r2SCAN predicts that body-centered cubic magnesium metal (remark: not checked against measurements; the lattice has imaginary phonons at 295 K in one or more functionals) has a Mg s-orbital share of the PDOS at EF of 42 %, a PDOS_Mg-p(EF)/ΣPDOS(EF) of 55 % and a Mg d-state weight in the summed PDOS at EF of 2 %.
dielectric-dependent range-separated hybrid r2SCAN predicts that N_Se point defect in suspended monolayer 2H-WSe2 (remark: a charge is only barely stable) has a most stable charge state for EF at midgap of -1 e, a highest stable charge state of 1 e and a smallest stable q (signed) of -1 e.
optB88-vdW//rev-vdW-DF2 gives the reaction OCHNCHO* + O* → OCHNCO* + OH* on Cu(111) (remark: not checked against measurements) a reaction energy with each species adsorbed separately of 0.43 eV.
DD-RSH-CAM predicts that substitutional Ca on the In site (CaIn) in indium gallium zinc oxide (ZnInGaO4) in R3m (remark: a lower state may be missing; the host's gap may be too wide; this method missed its lab check) has a (0/-) thermodynamic transition level above the valence band edge of 1.62 eV and a (0/-) thermodynamic transition level below the conduction band edge of 2.85 eV.
LAK + Landauer transport predicts that an interlayer of oxygen (3.2 atoms/nm²) sandwiched between Si-terminated (111) surfaces of fluorite-structure NiSi2 (bottom-up stacking order, aligned close-packed rows, the two electrodes twinned with respect to each other) (remark: the same calculation in r2SCAN missed its lab check on sharp joins of pure metals; an idealized interface) has a specific resistance of 6.98 fΩ m², an average reflection probability R of 79.4 % and a G/A (Landauer) of 0.1137 ×10¹⁵ S/m².
HSE06 + Boltzmann transport with a constant mean free path gives intermetallic LaAuCd in P-62m (r2SCAN-optimized geometry) (remark: the same calculation in r2SCAN missed its lab check; a component's sign depends on the scattering that is assumed) an ordinary Hall coefficient R0 at 295 K in a weak field parallel to a (negative for electron-like carriers) of 0.468 ×10⁻¹⁰ m³/C, an initial slope dρ_H/dB of the ordinary Hall resistivity at 295 K for B ∥ c (negative if electron-like) of 4.47 ×10⁻¹⁰ m³/C and an ordinary Hall effect (OHE) coefficient averaged over orientations at 295 K (weak field, negative for electrons) of 1.80 ×10⁻¹⁰ m³/C.
r2SCAN on PBEsol geometries gives the amorphous phase of Al2Ca (formed by rapid cooling of the melt) (remark: a learned potential made the glass) a rough Al-derived fraction of the atom-projected DOS at the Fermi level of 52 % and a rough Ca-derived fraction of the atom-projected DOS at the Fermi level of 48 %.
transition-state theory on ωB97M-V//r2SCAN+rVV10 gives MoO2Cl2 adsorbed on a full inhibitor layer of acetic acid (bound by AcOH + OH* → C2H3O2* + H2O; 0.7 per nm²) on methylated a-SiO2 (SiOCH model) with 2.8 Si-CH3 and 1.4 OH per nm² (in-plane cell area 1.45 nm²) (remark: not checked against measurements; one patch of a glass that a learned potential made; the slab may have a lower form; with estimated vibrations) a log10 of the first-order rate constant for molecular desorption in s⁻¹ at 250 °C of 12.0 and a log10 of the first-order rate constant for molecular desorption in s⁻¹ at 400 °C of 13.0.
PBEsol (partly with r2SCAN force constants) + T-matrix gives an interstitial Mg atom (Mg(i)) in diamond (carbon) (q = +2) (remark: not checked against measurements; from a small supercell, whose images affect the defect strongly) a ν_res for phonon scattering of 10 THz.
r2SCAN+rVV10 predicts that the reaction Y* + 3 F* + 3 Ga(NMe2)3(g) → Y vacancy + Y(NMe2)3(g) + 3 GaF(NMe2)2(g) at a top Y atom (originally bonded to 8 F) on YF3(010) (1.66 nm² cell) (remark: this method missed its lab check on which materials etch) has an overall reaction energy per removed atom of 8.72 eV.
LAK on r2SCAN geometries gives a Ga atom (bonded to 4 O; 3.34 Å from the defect) at an O vacancy (charge +2; the missing O was bonded to 3 Ga; nearest metals Ga at 2.4 Å, Ga at 2.5 Å, Ga at 2.6 Å, Ga at 2.8 Å and Zn at 3.0 Å) in amorphous Ga-Zn-O with Ga:Zn = 2:1 (remark: such values missed their lab check; a learned potential made the glass; includes a lasting rearrangement of the glass) a ⁷¹Ga NMR quadrupolar coupling parameter C_Q of 17.7 MHz.
rev-vdW-DF2//r2SCAN+rVV10 predicts that the reaction Mo(cht)(CO)3 → Mo(cht)(CO)2* + CO (Mo(cht)(CO)3 = tricarbonyl(cycloheptatriene)molybdenum) at a full inhibitor layer of bis(dimethylamino)dimethylsilane (bound by SiMe2(NMe2)2 + H* → SiC4H12N* + C2H7N; 1.8 per nm²) on amorphous Al2O3 with 7.2 OH/nm² (in-plane cell area 1.11 nm²) (remark: not checked against measurements; one patch of a glass that a learned potential made; the slab has a lower form) has an overall reaction energy, separated reactants to separated products of 1.96 eV.
r2SCAN gives a-In-Ga-Zn-O (In:Ga:Zn = 10:1:1) containing an H_i defect (177-atom supercell, sample 7) (remark: a learned potential made the glass; the activation energy is too high, to judge by measurements) a percolation barrier for migration, referenced to the deepest site, charge +1 of 1.31 eV.
ωB97M(2)//PBE0-D3(BJ) gives the gas-phase reaction [In(OiPr)]2 → 2 In(OiPr) (remark: not checked against measurements) a heat of dissociation at 298 K of 158.1 kJ mol⁻¹.
DD-PBE0 on HSE06 geometries predicts that a Ge monovacancy (VGe) in zinc-blende GeSi (an ordered alloy, charge -2, spin 1, about D2d symmetry, nucleus: Si with 3 Ge at 2.43 to 2.50 Å, with the most spin, mean of 4 alike) (remark: a lower, rearranged state exists; the state is in doubt) has a site spin magnetisation (Voronoi-cell integration) of 0.210 electrons.
rev-vdW-DF2 gives CH3NH adsorbed on the Ir(111) surface (remark: this method missed its lab check) a reaction energy to form it from the gases CH4, NH3 and H2 of 0.30 eV.
HSE06-D3(BJ)//r2SCAN+rVV10 gives the etch step H(g) → H (on the site's own Si), with the surface's Si-Si (the named bond) parted, which frees SiH2(OH)2 (the first reaction of H• near the Si-Si back bond of (*Si)SiH(OH)2) on Si(111) with one H on each top Si atom (1.15 nm² slab cell) (remark: this method missed its lab check on barriers; another bond may react more easily; its electronic state is in doubt; semilocal DFT tends to lower or remove radicals' barriers) a reverse barrier of 1.37 eV.
ωB97M-V//ωB97X-D3(BJ) gives the gas-phase dissociation ZnMe(OiPr)⁺ → Zn(OiPr) + CH3⁺ (remark: not checked against measurements) a dissociation energy D_0 of 4.18 eV.
RPBE on rescaled rev-vdW-DF2 geometries predicts that copper replacing one silicon atom in the topmost atomic plane of the nickel/silicon-terminated (111) surface of NiSi (lattice constants ordered b < a < c) (remark: the same calculation in rev-vdW-DF2 missed its lab check on pure metals) has an E_sub (Cu replacing Si, solid Cu and Si as references) of 0.73 eV and an energy of the impurity at this site relative to the same kind of site 4.9 Å deep (negative means more stable here) of -0.40 eV.
HSE06 on r2SCAN geometries predicts that an H atom (of a hydroxyl; nearest O at 0.995 and 1.62 Å; its O has Zn at 1.91 Å (which has 4 O), Ga at 1.98 Å (5 O), Zn at 2.46 Å (5 O)) at interstitial H (charge -1; as a hydroxyl; nearest metals Zn at 2.3 Å, Zn at 2.4 Å, Ga at 2.7 Å, Zn at 2.7 Å and Ga at 2.7 Å) in amorphous oxide with a metal composition of In:Ga:Zn = 2:2:1 (remark: such values missed their lab check, which had only other elements; a learned potential made the glass; the structure isn't a minimum in HSE06; metals trap two of the electrons, and in HSE06 such forms are almost never as stable as charge +1) has a ²H quadrupole coupling constant C_Q of 0.197 MHz and an electric-field-gradient (EFG) asymmetry η of 0.07.
HSE06 predicts that the O-B pair (ON–BSi) in beta-silicon nitride (charge -1, spin 1/2, on the N site with 3 Si at a mean 1.74 Å, about C1 symmetry, nucleus: Si with 4 N at 1.71 to 1.80 Å and 1 B at 2.27 Å, 2.27 Å from the atom with the most spin) (remark: this charge is never the stable one) has a site spin magnetisation (Voronoi-cell integration) of 0.112 electrons, an integrated s spin density inside the atomic PAW sphere of 0.001 electrons, a l = 1 component of the spin population in the atom's PAW sphere of 0.030 electrons and an integrated d spin density inside the atomic PAW sphere of 0.030 electrons.
harmonic transition-state theory on r2SCAN+rVV10//rev-vdW-DF2 predicts that dissociation of adsorbed SiBrCl into SiBr* and Cl* on Si-terminated C54 TiSi2(111) (remark: the same calculation in rev-vdW-DF2 missed its lab check on barriers; the saddle has no imaginary mode on a rigid slab; the surface itself rearranges) has a base-10 logarithm of the forward reaction rate constant in s⁻¹ at 200 °C of 5.8, a base-10 logarithm of the forward reaction rate constant in s⁻¹ at 300 °C of 7.0, a base-10 logarithm of the forward reaction rate constant in s⁻¹ at 400 °C of 7.8 and a lg(k_rev/s⁻¹) at 300 °C, site-normalised, unit coverages of 8.3.
r2SCAN gives an O atom (bonded to 3 Ga; 2.56 Å from the defect) at an O vacancy holding one H (charge +1; as H on metal; the missing O was bonded to 3 Ga; nearest metals Ga at 1.7 Å, Ga at 1.9 Å, Ga at 2.1 Å, Ga at 3.3 Å and Ga at 3.4 Å) in Ga2O3 in the amorphous phase (remark: such values missed their lab check; a learned potential made the glass) a ¹⁷O C_Q of 5.58 MHz and an electric-field-gradient (EFG) asymmetry η of 0.23.
ωB97M-V//ωB97X-D3(BJ) gives the gas-phase dissociative ionization e⁻ + dmamp → (CH3)2NCH2C(CH3)2⁺ (rearranged) + O + 2 e⁻ (parent molecule: 1-dimethylamino-2-methyl-2-propoxyl radical) (remark: not checked against measurements) a 0 K thermochemical threshold energy of 9.37 eV.